Simulation summary

DFT (PBEsol) predicts that HfNbZr2O8 (space group I-42m) (remark: doubtful) has a near-Fermi-level density of states (DOS, window half-width ≈ 0.4 eV) of 0.337 states/eV per atom.